Calculated properties

formula & system & functional & remark & charge state stable throughout the band gap of amorphous Si$_{3}$N$_{4}$ [e] \\
\hline
O on N's site near the interface of SiO2 on Si3N4 & 2.4 Å into the amorphous Si3N4 from interface 2, at a site bonded to 3 Si & HISS & one site in one model; shallow levels aren't counted & 1 \\